At the MACE-MPA-0 (machine-learned potential) level, AuPt (P4/mmm) (remark: doubtful: the cell and its end members may not have kept one structure) shows a ΔE_mix vs. Fm3̄m Pt and Fm3̄m Au of 78.60 meV/atom.